According to DFT-PBE, Au4SnSb in R3 has an energy of formation of 0.0 eV/atom. According to DFT-PBEsol, Ti3Cr2N5 in C2/m (-0.8% biaxial strain in the (010) plane) has a volume of 9 Å³/atom. At the HSE06@PBE level, ZnHgI4 in P-4m2, No. 115 (uniaxially strained by -2.4% along [100]) shows a computed band gap of 2.5 eV. At the DFT-PBE level, Cs2Ni2Cl3I3 in Cm shows a volume of 35 Å³/atom. At the DFT-PBE level, CuAsSe2 in R3m shows a volume of 24 Å³/atom. At the DFT-PBEsol level, SrMgCuBi2 in P3m1 shows a density of states within about 0.2 eV of the Fermi level of 0.444 states/eV per atom. At the DFT-PBE level, Ni3VCrSb4 in P63/mmc shows a lattice constant a of 8.363 Å and a lattice constant c of 5.189 Å. At the SevenNet-l3i5 (machine-learned potential) level, HfSnS4 in Pc shows an energy of formation of -0.8 eV/atom. According to PET-OMat-S (machine-learned potential), AuCu3Sn4 in Pmma, No. 51 has a volume of 21 Å³/atom. According to r²SCAN+rVV10, VSnTe4 in P2/m, No. 10 has a net moment of 0.2 μB/atom. According to PET-OMat-S (machine-learned potential), Hg3Bi2 in P-3m1, No. 164 (remark: without LO-TO splitting) has a top optical phonon of 81 cm-1. At the DFT-PBE level, Ge3Si3N8 in R3 (+1% uniaxial strain along [0001], other dimensions held) shows a mean distance to the nearest neighbour of 1.779 Å, a shortest distance from Si to its first shell of neighbours of 1.747 Å and a longest distance from Si to its first shell of neighbours of 1.802 Å.